Calculated properties

Q: What does EV93 give for the (100) surface of Cd4SnSe5 (space group I4/mmm) (6.0 Å film)?
A: The computed band-gap energy is 0.0 eV.

Q: What does r2SCAN+D3(BJ) give for a Mo atom occupying a Ti lattice site (Mo_Ti) in Ti2AlSn (space group P4/mmm) (1 out of 16) (remark: doubtful)?
A: The substitution energy E_sub is 1.0 eV.

Q: What does v2-sregTM give for a (0 0 1)-oriented Rh2Zn surface (space group I4/mmm) (10.9 Å slab)?
A: The computed band-gap energy is 0.0 eV.

Task: estimate the AM05 result for a Na atom occupying a Ca lattice site (Na_Ca) in CaAgRhH6 (space group F-43m) (1 out of 8) (remark: doubtful: the moment doesn't fit the electron count, so bands are partly filled on this k-mesh).
Answer: computed largest E_g near the Fermi energy 2.192 eV and computed gap between the highest occupied and lowest unoccupied levels 0.000 eV

Q: What does DFT (r2SCAN) give for a (11-20)-oriented Ni2AuSn4 surface (space group R-3m) (4.2 Å slab)?
A: The average nearest-neighbor distance is 2.562 Å, the z_max − z_min of the slab's atomic positions is 2.395 Å and the shortest interatomic distance d_min is 2.525 Å.

Task: estimate the DFT (r2SCAN) result for MgVPd14 (space group P4/mmm).
Answer: density of states within about 0.4 eV of the Fermi energy 1.124 states/eV per atom, spin polarization near the Fermi level 20.21 % and maximum local spin moment 1.692 μ_B

Q: What does hybrid DFT (HSE06) give for the (001) surface of Cr4AlTe8 (space group F-43m) (16.6 Å film)?
A: The maximum local spin moment is 3.425 μ_B.

Experimentally, Pb3O4 (P42/mbc) has a band gap of 2.14 eV (red lead).
Q: What does DSH give for Pb3O4 (space group P42/mbc)?
A: The computed largest E_g near the Fermi energy is 2.718 eV and the computed gap between the highest occupied and lowest unoccupied levels is 2.718 eV.

Task: estimate the DFT (PBEsol) result for a H atom occupying an O lattice site (H_O) (4-fold site) in NiCu3O6 (space group Cmmm) (1 out of 18) (remark: doubtful).
Answer: substitution energy E_sub 1.3 eV

In experiments on Ni2Si (anti-PbCl2 type, low-temperature form, Pnma), the formation enthalpy is -132 kJ/mol, or -0.455 eV/atom (298 K).
Task: estimate the DFT (r2SCAN) result for dinickel silicide (Ni2Si) (space group P-62m).
Answer: formation energy per atom -0.5 eV per atom

Q: What does DFT (r2SCAN) give for K2Li4SbAs (space group Pmm2)?
A: The computed band-gap energy is 1.2 eV.

Q: What does hybrid DFT (HSE06) give for Mn5Te6 (space group R-3) (remark: doubtful: it relaxed to a cell whose proportions differ from the given one's by over 8%)?
A: The net magnetization is 2.1 μB/atom.

Q: What does DFT (PBEsol) give for a Zr atom occupying a Ca lattice site (Zr_Ca) in CaMgLa2 (space group P4/mmm) (1 out of 8)?
A: The density of states within about 0.4 eV of the Fermi energy is 1.262 states/eV per atom.

Task: estimate the DFT (PBEsol) result for a neutral As vacancy (V_As) (next to 4 Ga) in ordered In0.375Ga0.625As (space group Fmm2) (supercell of 32 atoms).
Answer: computed largest E_g near the Fermi energy 0.284 eV and computed gap between the highest occupied and lowest unoccupied levels 0.000 eV

Q: What does DFT (r2SCAN) give for a (1 1 0)-oriented Cu2SiSeTe2 surface (space group Cmc2_1) (12.1 Å slab)?
A: The E_vac − E_CBM is 4.6 eV.

Q: What does DFT (r2SCAN) give for a (1 1 0)-oriented ScPtGaAl surface (space group Cmc2_1) (11.5 Å slab)?
A: The average nearest-neighbor distance is 2.571 Å, the z_max − z_min of the slab's atomic positions is 10.37 Å and the shortest interatomic distance d_min is 2.509 Å.